Simulation summary

With SCAN, we obtain for NaMgIrH6 [F-43m] a V/N of 8.7 A^3/atom.
Calculations on Pb₄SnSTe₄ [#166] (+1% biaxial strain in the (10-10) plane) with PBEsol yield a V/N of 31.6 A^3/atom.
Calculations on LaFe₂In₂B [#123] with r2SCAN yield a V/N of 17.2 A^3/atom.
With rVV10, we obtain for TiSnPtSe₆ [#156] (+3.6% biaxial strain in the (0001) plane) a V/N of 24.7 A^3/atom.